According to DFT (r2SCAN), MgZr8 (Cmcm) has a modulus of rigidity (G) of 39 GPa and an E-modulus of 101 GPa.
According to DFT (r2SCAN), Cu9Ge4Sr (I4/mcm) has a modulus of rigidity (G) of 60 GPa and an E-modulus of 153 GPa.